r²SCAN+U gives Mn2Fe(PO4)3 in C2/c an electron band mass of 5.60 m0.
r2SCAN predicts that Sr6N3H2Br in P-3m1 has a formation energy of -1.01 eV/atom.
r²SCAN+rVV10 predicts that C20H12FeN8Pd in P-1 has an elastic constant C45 of -1.1 GPa, an elastic constant C46 of 3.1 GPa and an elastic constant C56 of -1.6 GPa.
r2SCAN gives spinel Y2ZnS4 a ΔE(VB1–VB2) of 0.00 eV.